When interstitial Cl diffusion in Pd (palladium) (Fm-3m) (under 1 bar of Cl2, as if the solution stayed dilute and no compound formed) is calculated with PBEsol + harmonic transition-state theory on rescaled r²SCAN geometries and vibrations (remark: not checked against measurements; run without spin, though r2SCAN would give the crystal moments), the log₁₀[Φ/(atoms m⁻¹ s⁻¹)] at 100 °C is -35.2, the log₁₀[Φ/(atoms m⁻¹ s⁻¹)] at 400 °C is -11.6 and the log₁₀[Φ/(atoms m⁻¹ s⁻¹)] at 800 °C is -0.6. When interstitial F diffusion in CoSi (cobalt monosilicide) (P213) (under 1 bar of F2, as if the solution stayed dilute and no compound formed) is calculated with RPBE + harmonic transition-state theory on rescaled r²SCAN geometries and vibrations (remark: not checked against measurements), the log₁₀[Φ/(atoms m⁻¹ s⁻¹)] at 100 °C is -29.0, the log₁₀[Φ/(atoms m⁻¹ s⁻¹)] at 400 °C is -7.9 and the log₁₀[Φ/(atoms m⁻¹ s⁻¹)] at 800 °C is 2.0. When S migration by the interstitial mechanism in IrAl (Pm-3m) (under 1 bar each of H2S and H2, as if the solution stayed dilute and no compound formed) is calculated with PBEsol + harmonic transition-state theory on rescaled r²SCAN geometries and vibrations (remark: not checked against measurements; the real crystal is probably full of vacancies, unlike this ideal one; the small cell strains the interstitial, raising its energy; the small cell strains the saddle, raising its energy), the log₁₀[Φ/(atoms m⁻¹ s⁻¹)] at 100 °C is -77.5, the log₁₀[Φ/(atoms m⁻¹ s⁻¹)] at 400 °C is -34.2 and the log₁₀[Φ/(atoms m⁻¹ s⁻¹)] at 800 °C is -14.1. When interstitial C diffusion in NiAl (nickel monoaluminide) (Pm-3m) (under 1 bar each of CH4 and H2, as if the solution stayed dilute and no compound formed) is calculated with RPBE + harmonic transition-state theory on rescaled r²SCAN geometries and vibrations (remark: not checked against measurements), the log₁₀[Φ/(atoms m⁻¹ s⁻¹)] at 100 °C is -30.2, the log₁₀[Φ/(atoms m⁻¹ s⁻¹)] at 400 °C is -4.3 and the log₁₀[Φ/(atoms m⁻¹ s⁻¹)] at 800 °C is 7.9. When Cl migration by the interstitial mechanism in W (Im-3m) (under 1 bar of Cl2, as if the solution stayed dilute and no compound formed) is calculated with r²SCAN + harmonic transition-state theory (remark: not checked against measurements), the log₁₀[Φ/(atoms m⁻¹ s⁻¹)] at 100 °C is -99.1, the log₁₀[Φ/(atoms m⁻¹ s⁻¹)] at 400 °C is -47.3 and the log₁₀[Φ/(atoms m⁻¹ s⁻¹)] at 800 °C is -23.2. We ran r²SCAN + harmonic transition-state theory on interstitial Cl diffusion in PtAl2 (platinum dialuminide) (Fm-3m) (under 1 bar of Cl2, as if the solution stayed dilute and no compound formed) (remark: not checked against measurements; a lower, broken-up form of the interstitial isn't counted; an unconverged hop may be higher; the barrier differs much at the rougher settings that chose the path) and found that its log₁₀[Φ/(atoms m⁻¹ s⁻¹)] at 100 °C is -17.9, its log₁₀[Φ/(atoms m⁻¹ s⁻¹)] at 400 °C is -1.7 and its log₁₀[Φ/(atoms m⁻¹ s⁻¹)] at 800 °C is 5.8. We ran RPBE + harmonic transition-state theory on rescaled r²SCAN geometries and vibrations on interstitial I diffusion in Al3Sc (scandium trialuminide) (Pm-3m) (at rest I takes a site of Al and pushes that atom out, under 1 bar of I2, as if the solution stayed dilute and no compound formed) (remark: not checked against measurements; the small cell strains the interstitial, raising its energy; the small cell strains the saddle, raising its energy) and found that its log₁₀[Φ/(atoms m⁻¹ s⁻¹)] at 100 °C is -72.0, its log₁₀[Φ/(atoms m⁻¹ s⁻¹)] at 400 °C is -32.1 and its log₁₀[Φ/(atoms m⁻¹ s⁻¹)] at 800 °C is -13.6. We ran r²SCAN + harmonic transition-state theory on rescaled RPBE geometries and vibrations on interstitial F diffusion in Ni (nickel) (Fm-3m) (ferromagnetic, under 1 bar each of HF and H2, as if the solution stayed dilute and no compound formed) (remark: not checked against measurements; this functional tends to overestimate metals' moments) and found that its log₁₀[Φ/(atoms m⁻¹ s⁻¹)] at 100 °C is -44.2, its log₁₀[Φ/(atoms m⁻¹ s⁻¹)] at 400 °C is -16.5 and its log₁₀[Φ/(atoms m⁻¹ s⁻¹)] at 800 °C is -3.6. When interstitial B diffusion in TiSi2 (titanium disilicide) (Fddd) (with a the shortest axis and c the longest, in the fastest direction, along [010], under 1 bar each of B2H6 and H2, as if the solution stayed dilute and no compound formed) is calculated with PBEsol + harmonic transition-state theory on rescaled r²SCAN geometries and vibrations (remark: not checked against measurements; beyond the dilute limit, so only a formal value), the log₁₀[Φ/(atoms m⁻¹ s⁻¹)] at 100 °C is -2.4, the log₁₀[Φ/(atoms m⁻¹ s⁻¹)] at 400 °C is 11.1 and the log₁₀[Φ/(atoms m⁻¹ s⁻¹)] at 800 °C is 17.5. When S migration by the interstitial mechanism in Mo (Im-3m) (under 1 bar each of H2S and H2, as if the solution stayed dilute and no compound formed) is calculated with RPBE + harmonic transition-state theory on rescaled r²SCAN geometries and vibrations (remark: not checked against measurements; the barrier differs much at the rougher settings that chose the path), the log₁₀[Φ/(atoms m⁻¹ s⁻¹)] at 100 °C is -40.4, the log₁₀[Φ/(atoms m⁻¹ s⁻¹)] at 400 °C is -14.0 and the log₁₀[Φ/(atoms m⁻¹ s⁻¹)] at 800 °C is -1.6. We ran r²SCAN + harmonic transition-state theory on interstitial Cl diffusion in RuAl (ruthenium monoaluminide) (Pm-3m) (under 1 bar of Cl2, as if the solution stayed dilute and no compound formed) (remark: not checked against measurements; the small cell strains the saddle, raising its energy) and found that its log₁₀[Φ/(atoms m⁻¹ s⁻¹)] at 100 °C is -64.6, its log₁₀[Φ/(atoms m⁻¹ s⁻¹)] at 400 °C is -27.9 and its log₁₀[Φ/(atoms m⁻¹ s⁻¹)] at 800 °C is -10.8. We ran PBEsol + harmonic transition-state theory on rescaled r²SCAN geometries and vibrations on interstitial O diffusion in Pd2Si (dipalladium silicide) (P-62m) (in the fastest direction, along [001], under 1 bar each of H2O and H2, as if the solution stayed dilute and no compound formed) (remark: not checked against measurements; one saddle of the network is mostly a move of host atoms, with an assumed prefactor; reaching this path from the most stable site may cost more) and found that its log₁₀[Φ/(atoms m⁻¹ s⁻¹)] at 100 °C is -24.3, its log₁₀[Φ/(atoms m⁻¹ s⁻¹)] at 400 °C is -4.3 and its log₁₀[Φ/(atoms m⁻¹ s⁻¹)] at 800 °C is 5.2. When interstitial Cl diffusion in TaC (tantalum(IV) carbide) (Fm-3m) (at rest Cl takes a site of C and pushes that atom out, under 1 bar each of HCl and H2, as if the solution stayed dilute and no compound formed) is calculated with PBEsol + harmonic transition-state theory on rescaled r²SCAN geometries and vibrations (remark: not checked against measurements; the small cell strains the interstitial, raising its energy; the small cell strains the saddle, raising its energy; a lower path may have been missed), the log₁₀[Φ/(atoms m⁻¹ s⁻¹)] at 100 °C is -151.0, the log₁₀[Φ/(atoms m⁻¹ s⁻¹)] at 400 °C is -76.1 and the log₁₀[Φ/(atoms m⁻¹ s⁻¹)] at 800 °C is -41.3. When interstitial P diffusion in Cu (copper) (Fm-3m) (under 1 bar each of PH3 and H2, as if the solution stayed dilute and no compound formed) is calculated with RPBE + harmonic transition-state theory on rescaled r²SCAN geometries and vibrations (remark: not checked against measurements), the log₁₀[Φ/(atoms m⁻¹ s⁻¹)] at 100 °C is -13.5, the log₁₀[Φ/(atoms m⁻¹ s⁻¹)] at 400 °C is 3.0 and the log₁₀[Φ/(atoms m⁻¹ s⁻¹)] at 800 °C is 10.8. We ran RPBE + harmonic transition-state theory on rescaled r²SCAN geometries and vibrations on N migration by the interstitial mechanism in Hf (P63/mmc) (in the fastest direction, nearly isotropic, under 1 bar each of NH3 and H2, as if the solution stayed dilute and no compound formed) (remark: the same calculation in r2SCAN missed its lab check on diffusivities; beyond the dilute limit, so only a formal value) and found that its log₁₀[Φ/(atoms m⁻¹ s⁻¹)] at 100 °C is 29.6, its log₁₀[Φ/(atoms m⁻¹ s⁻¹)] at 400 °C is 27.1 and its log₁₀[Φ/(atoms m⁻¹ s⁻¹)] at 800 °C is 26.1. We ran r²SCAN+rVV10 + harmonic transition-state theory on rescaled r²SCAN geometries and vibrations on interstitial H diffusion in V (vanadium metal) (Im-3m) (no tunneling, under 1 bar of H2, as if the solution stayed dilute and no compound formed) (remark: the same calculation in r2SCAN missed its lab check on activation energies; run without spin, though r2SCAN would give the crystal moments; rough, as the barrier is comparable to kT; beyond the dilute limit, so only a formal value) and found that its log₁₀[Φ/(atoms m⁻¹ s⁻¹)] at 100 °C is 24.1, its log₁₀[Φ/(atoms m⁻¹ s⁻¹)] at 400 °C is 21.9 and its log₁₀[Φ/(atoms m⁻¹ s⁻¹)] at 800 °C is 20.9.